Computed values

La2 Ru3 Si5 (Ibam, orthorhombic); r2SCAN; unscreened intraband plasma energy: 1.81 eV; smallest eigenvalue of the unscreened plasma frequency tensor: 1.43 eV; ħω of the lowest plasmon: 16.22 eV; solar absorptance α_s (opaque): 51 %; visible light transmission (VLT) through a 10 nm film: 28 %; spectral width of the indefinite-permittivity range: 0.00 eV
Cr1 Fe4 Mo1 (F-43m, cubic); r2SCAN; unscreened intraband plasma energy: 3.16 eV; ħω of the lowest plasmon: 9.69 eV; solar absorptance α_s (opaque): 38 %; visible light transmission (VLT) through a 10 nm film: 13 %; mean imaginary dielectric constant ε₂ due to interband transitions at wavelengths of 800 to 2500 nm: 46
C1 Sb3 Ti5 (P6₃/mcm, hexagonal); r2SCAN; unscreened intraband plasma energy: 2.00 eV; smallest eigenvalue of the unscreened plasma frequency tensor: 1.79 eV; ħω of the lowest plasmon: 17.40 eV; solar absorptance α_s (opaque): 47 %; visible light transmission (VLT) through a 10 nm film: 22 %; spectral width of the indefinite-permittivity range: 0.00 eV
Ga2 In1 Mg1 (Cmcm, orthorhombic); r2SCAN; unscreened intraband plasma energy: 7.56 eV; smallest eigenvalue of the unscreened plasma frequency tensor: 5.19 eV; ħω of the lowest plasmon: 12.48 eV; plasmonic figure of merit −ε′/ε″ at 633 nm: 0.52; solar absorptance α_s (opaque): 23 %; visible light transmission (VLT) through a 10 nm film: 9 %
N3 U2 (Ia-3, cubic); r2SCAN; unscreened intraband plasma energy: 0.50 eV; ħω of the lowest plasmon: 17.24 eV; solar absorptance α_s (opaque): 70 %; visible light transmission (VLT) through a 10 nm film: 63 %; mean imaginary dielectric constant ε₂ due to interband transitions at wavelengths of 800 to 2500 nm: 9.8
La5SbS4 (I4/mmm); r²SCAN+rVV10; unscreened intraband plasma energy: 4.44 eV; smallest eigenvalue of the unscreened plasma frequency tensor: 4.12 eV; ħω of the lowest plasmon: 11.59 eV; solar absorptance α_s (opaque): 50 %; visible light transmission (VLT) through a 10 nm film: 66 %; spectral width of the indefinite-permittivity range: 0.00 eV
Au1 Nd1 Sn1 (P6₃/mmc, hexagonal); r2SCAN; unscreened intraband plasma energy: 2.49 eV; smallest eigenvalue of the unscreened plasma frequency tensor: 1.66 eV; ħω of the lowest plasmon: 12.19 eV; plasmonic figure of merit −ε′/ε″ at 633 nm: 0.20; solar absorptance α_s (opaque): 47 %; visible light transmission (VLT) through a 10 nm film: 33 %
Au1 In1 Mg1 (F-43m, cubic); r2SCAN; unscreened intraband plasma energy: 7.63 eV; ħω of the lowest plasmon: 2.78 eV; spectral width of the transmission window above the plasmon: 0.00 eV; plasmonic figure of merit −ε′/ε″ at 633 nm: 3.1; solar absorptance α_s (opaque): 21 %; visible light transmission (VLT) through a 10 nm film: 53 %
Y8CN3S4 (R-3m); r2SCAN; unscreened intraband plasma energy: 4.39 eV; smallest eigenvalue of the unscreened plasma frequency tensor: 3.85 eV; ħω of the lowest plasmon: 1.82 eV; spectral width of the transmission window above the plasmon: 0.00 eV; solar absorptance α_s (opaque): 60 %; visible light transmission (VLT) through a 10 nm film: 74 %
LaMgZnIn2 (I-4m2); r2SCAN; unscreened intraband plasma energy: 3.70 eV; smallest eigenvalue of the unscreened plasma frequency tensor: 2.85 eV; ħω of the lowest plasmon: 11.74 eV; solar absorptance α_s (opaque): 42 %; visible light transmission (VLT) through a 10 nm film: 21 %; spectral width of the indefinite-permittivity range: 0.00 eV
Nb1 V1 W1 (Cmme, orthorhombic); r2SCAN; unscreened intraband plasma energy: 6.54 eV; smallest eigenvalue of the unscreened plasma frequency tensor: 5.48 eV; ħω of the lowest plasmon: 23.04 eV; plasmonic figure of merit −ε′/ε″ at 633 nm: 0.18; solar absorptance α_s (opaque): 33 %; visible light transmission (VLT) through a 10 nm film: 18 %
Ir2 Mn1 Ti1 (P4/mmm, tetragonal); r2SCAN; unscreened intraband plasma energy: 4.02 eV; ħω of the lowest plasmon: 20.46 eV; solar absorptance α_s (opaque): 41 %; visible light transmission (VLT) through a 10 nm film: 11 %; mean imaginary dielectric constant ε₂ due to interband transitions at wavelengths of 800 to 2500 nm: 30
Y6Pd2Au (Immm); r2SCAN; unscreened intraband plasma energy: 1.39 eV; smallest eigenvalue of the unscreened plasma frequency tensor: 1.26 eV; ħω of the lowest plasmon: 11.46 eV; plasmonic figure of merit −ε′/ε″ at 633 nm: 0.23; solar absorptance α_s (opaque): 42 %; visible light transmission (VLT) through a 10 nm film: 28 %
ScAg8Zn4 (I4/mmm); r2SCAN; unscreened intraband plasma energy: 5.72 eV; ħω of the lowest plasmon: 7.39 eV; plasmonic figure of merit −ε′/ε″ at 633 nm: 1.0; solar absorptance α_s (opaque): 25 %; visible light transmission (VLT) through a 10 nm film: 29 %; spectral width of the indefinite-permittivity range: 0.00 eV
Ca1 Nb3 Se6 (P6₃/mcm, hexagonal); r2SCAN; unscreened intraband plasma energy: 2.01 eV; smallest eigenvalue of the unscreened plasma frequency tensor: 1.16 eV; ħω of the lowest plasmon: 0.68 eV; spectral width of the transmission window above the plasmon: 1.02 eV; solar absorptance α_s (opaque): 68 %; visible light transmission (VLT) through a 10 nm film: 34 %
Cu2 Rh1 Sr1 (R3m, rhombohedral); r2SCAN; unscreened intraband plasma energy: 4.53 eV; smallest eigenvalue of the unscreened plasma frequency tensor: 2.98 eV; ħω of the lowest plasmon: 6.75 eV; solar absorptance α_s (opaque): 47 %; visible light transmission (VLT) through a 10 nm film: 31 %; spectral width of the indefinite-permittivity range: 0.00 eV
Au1 Mg1 Zn11 (C2/m, monoclinic); r2SCAN; unscreened intraband plasma energy: 6.53 eV; smallest eigenvalue of the unscreened plasma frequency tensor: 6.02 eV; ħω of the lowest plasmon: 11.76 eV; plasmonic figure of merit −ε′/ε″ at 633 nm: 0.86; solar absorptance α_s (opaque): 20 %; visible light transmission (VLT) through a 10 nm film: 12 %
Li4 Pd3 (I4/mmm, tetragonal); r2SCAN; unscreened intraband plasma energy: 6.73 eV; smallest eigenvalue of the unscreened plasma frequency tensor: 5.52 eV; ħω of the lowest plasmon: 7.17 eV; plasmonic figure of merit −ε′/ε″ at 633 nm: 0.69; solar absorptance α_s (opaque): 31 %; visible light transmission (VLT) through a 10 nm film: 39 %
Cu2 In1 Sc3 (P4/mmm, tetragonal); r2SCAN; unscreened intraband plasma energy: 4.46 eV; smallest eigenvalue of the unscreened plasma frequency tensor: 4.09 eV; ħω of the lowest plasmon: 12.83 eV; solar absorptance α_s (opaque): 47 %; visible light transmission (VLT) through a 10 nm film: 34 %; spectral width of the indefinite-permittivity range: 0.00 eV
Ca7 In3 N2 (Cmmm, orthorhombic); r2SCAN; unscreened intraband plasma energy: 3.26 eV; smallest eigenvalue of the unscreened plasma frequency tensor: 2.39 eV; ħω of the lowest plasmon: 10.74 eV; solar absorptance α_s (opaque): 59 %; visible light transmission (VLT) through a 10 nm film: 37 %; spectral width of the indefinite-permittivity range: 0.19 eV
Mn3 Si1 V2 (Cmmm, orthorhombic); r2SCAN; unscreened intraband plasma energy: 3.39 eV; smallest eigenvalue of the unscreened plasma frequency tensor: 2.69 eV; ħω of the lowest plasmon: 17.87 eV; solar absorptance α_s (opaque): 48 %; visible light transmission (VLT) through a 10 nm film: 21 %; spectral width of the indefinite-permittivity range: 0.00 eV
Fe2MnAl (P4/mmm); r2SCAN; unscreened intraband plasma energy: 3.80 eV; smallest eigenvalue of the unscreened plasma frequency tensor: 3.38 eV; ħω of the lowest plasmon: 18.53 eV; plasmonic figure of merit −ε′/ε″ at 633 nm: 0.21; solar absorptance α_s (opaque): 39 %; visible light transmission (VLT) through a 10 nm film: 22 %
As1 Au5 Pd6 (Immm, orthorhombic); r2SCAN; unscreened intraband plasma energy: 4.47 eV; smallest eigenvalue of the unscreened plasma frequency tensor: 4.11 eV; plasmonic figure of merit −ε′/ε″ at 633 nm: 0.43; solar absorptance α_s (opaque): 37 %; visible light transmission (VLT) through a 10 nm film: 27 %; spectral width of the indefinite-permittivity range: 0.00 eV
Hf2MoNi (Fm-3m); r2SCAN; unscreened intraband plasma energy: 3.62 eV; ħω of the lowest plasmon: 14.96 eV; plasmonic figure of merit −ε′/ε″ at 633 nm: 0.26; solar absorptance α_s (opaque): 37 %; visible light transmission (VLT) through a 10 nm film: 25 %; mean imaginary dielectric constant ε₂ due to interband transitions at wavelengths of 800 to 2500 nm: 62